Simulation summary

When an O atom (neighbours Ga at 1.86 Å (which has 5 O), In at 2.10 Å (6 O), In at 2.12 Å (6 O)) in amorphous In-Ga-Zn-O (In:Ga:Zn = 3:2:1) (melt-quench model no. 7, without defects, 1 eV smearing, energy calibration from the experimental ZnO peak position) is calculated with r2SCAN with a full core hole (remark: not checked against measurements; a learned potential made the glass), the oxygen K-edge photoabsorption cross section at peak 1 of 3 is 0.88 Mb, the σ_peak (O K-edge, 2nd of 3 peaks) is 0.93 Mb and the O K-edge absorption cross section at the 3rd of 3 peaks is 0.70 Mb.
When an extra Al atom in amorphous HfSiO4 (charge +3, mean over cells) is calculated with DD-PBE0 on r2SCAN geometries (remark: not checked against measurements; a learned potential made the glass; a lower path may be missing), the migration barrier over 10 Å from the lowest-energy site is 3.02 eV.
When a Ge vacancy near the interface of pseudomorphic Si on Si0.75Ge0.25(001) (7.5 Å into the Si0.75Ge0.25 from interface 1, at a site bonded to 2 Ge + 2 Si) is calculated with HSE (remark: one site in one model; one charge is only metastable; includes a wider rearrangement of the stack; this method missed its lab check), the optical (vertical) defect level for charge +2 → +1, referenced to the valence band edge of Si0.75Ge0.25 is 0.04 eV, the reorganisation energy released in charge state +1 after vertical charge transition from +2 is 0.12 eV, the optical (vertical) defect level for charge +1 → +2, referenced to the valence band edge of Si0.75Ge0.25 is -0.22 eV, the reorganisation energy released in charge state +2 after vertical charge transition from +1 is 0.14 eV and the offset ΔQ of the potential energy minima in the configuration coordinate diagram, +2/+1 is 4.3 amu^½ Å.
When the recoil ejection of SiHCl2 from the surface of hydrogen-terminated Si0.5Ge0.5 (100)-(2×1) with singly capped dimer atoms, modified by adding 4.9 × 10¹⁴ cm⁻² of HCl (entire SiHCl2 fragment knocked perpendicularly away from the surface, initially held by 1 Si–Ge bond with its Si atom 2.42 Å lower than the highest atom, lateral cell area 1.22 nm², 0 K) is calculated with r²SCAN, the Si–Ge distance (bond to the surface, before recoil) is 2.44 angstrom, the length of the group's internal Si-H bond before the kick is 1.47 angstrom, the mean Si-Cl bond length within the group before the kick is 2.05 angstrom and the group Bader charge q_Bader before recoil is -0.01 e.
We ran r2SCAN on HSE06 geometries on the F_{O}–Mg_{Al} center in α-Al2O3 [R-3c] (charge +1, spin 1/2, about C1 symmetry, nucleus: F with 2 Al at 1.88 to 2.06 Å and 1 Mg at 1.93 Å, part of the defect, 4.11 Å from the atom with the most spin) (remark: HSE06, which gave the structure, may spread the hole too far) and found that its ∫(ρ↑ − ρ↓) dV over the atom's Voronoi cell is 0.000 electrons.
We ran RPBE//r2SCAN+rVV10 on the etch step (*Ge)SiCl3 + *Si-Cl → *Ge-*Si + SiCl4(g), where the two that stay were already bonded before the step (SiCl4 leaving, with a neighbour's Cl; once the site has reacted with 2 Cl2; Ge in place of two of the site's Si neighbours) on Si(100)-(2×1), with one Cl on each dimer atom (1.18 nm² cell) (remark: r2SCAN+rVV10 missed its lab check on desorption; a better way to the gas may need less; includes the strain of a crowded layer) and found that its E_des(product) is -0.89 eV.
When an In vacancy near the interface of Al2O3 on In-terminated InP(001) (3.5 Å into the InP from interface 1, the upper cation-terminated (001) face of InP against Al2O3, at a site bonded to 4 P) is calculated with HSE (remark: one site in one model), the net spin magnetic moment in charge state -3 is 0.00 Bohr magnetons and the closest P–P distance across the vacancy at charge -3 is 3.70 angstrom.
When the gas-phase reaction Cu(Me-amd) + OH → Cu(CH3NC(CH3)NCH2) + H2O (Me-amd: N,N'-dimethylacetamidinate) is calculated with CCSD(T)//ωB97X-D3(BJ) (remark: the same calculation in ωB97M-V missed its lab check on transition metals' reaction enthalpies), the ΔHr(T = 298 K) is -162.0 kJ/mol.